DFT results

N_O defect in melt-quenched amorphous InGaZnO4 (quench rate: 270 K/ps), on the oxygen site formerly bound to gallium at 1.87 Å, zinc at 2.03 and 2.05 Å and indium at 2.26 Å; HSE06 (relaxed in HSE06) (remark: a learned potential made the glass; not checked against measurements, and a related check on crystals missed; one site in one model); ΔE for filling V_O with ½N2 (q = 0 → -1, E_F = E_CBM, negative if favorable) -0.47 eV; ΔE for filling V_O with ½N2 (q = +2 → -1, E_F = E_CBM, negative if favorable) -0.01 eV